Calculated properties

At the HSE03 level, a (100)-oriented surface of SrZnO2 (space group Pnma) (8.7 Å thin film) shows a valence band maximum below the vacuum level of 5.78 eV.

According to DFT-HSE06, MgHfPt2Sb2 (space group I-42d) has a calculated lowest direct band-gap energy E_dir of 0.173 eV.

According to r2SCAN+SOC, a (001)-oriented surface of V6W5Mo (space group Immm) (19.3 Å thin film) has an E_vac − EF of 4.88 eV.

According to SOGGA, a (101)-oriented surface of Ba2Sr2Zn (space group I4/mmm) (12.1 Å thin film) has a DOS within ~0.2 eV of EF of 1.526 states/eV per atom.

According to DFT-r2SCAN, a neutral Ni-on-Au antisite in Ni7Au2 (space group P-31m) (27-atom cell) has a mean radial displacement of the defect's first coordination shell (positive outward) of -0.055 angstrom and a maximum atomic displacement in the host lattice of 0.098 angstrom.

At the OFR2 level, an Au substitutional on W in hexagonal WC (space group P-6m2) (substitution level 1/18) shows a DOS within ~0.4 eV of EF of 0.219 states/eV per atom.

At the DFT-HSE06 level, a Ba substitutional on Hf (12-fold site) in Hf5Te4 (space group I4/m) (substitution level 1/15) shows a DOS within ~0.4 eV of EF of 0.458 states/eV per atom.

At the DFT-HSE06 level, a (10-11)-oriented surface of Cr2InCl6 (space group P-31m) (12.7 Å thin film) (remark: doubtful) shows a calculated energy band gap of 0.40 eV.

According to r2SCAN+rVV10, an I substitutional on Te in Ag2CdSnTe4 (space group I-42m) (substitution level 1/16) has a calculated electronic gap between occupied and empty levels of 0.000 eV.

At the r2SCAN+SOC level, Mg2Sc2Pd3Pt9 (space group I4/mmm) (remark: doubtful: it includes the strain energy of another functional's geometry) shows a mixing enthalpy with respect to P4/mmm MgScPd6 and P4/mmm MgScPt6 of -2.489 meV atom⁻¹.

At the DFT-HSE06 level, a (10-10)-oriented surface of CaAuSb (space group P63mc) (4.0 Å thin film) shows a calculated lowest direct band-gap energy E_dir of 0.892 eV.

According to DFT-PBEsol, a neutral Sc vacancy defect in BaSc2HfO6 (space group Pmc21) (40-atom supercell) has a net μ_spin per cell of 2.989 Bohr magnetons and a max. atomic spin moment ms of 0.639 Bohr magnetons.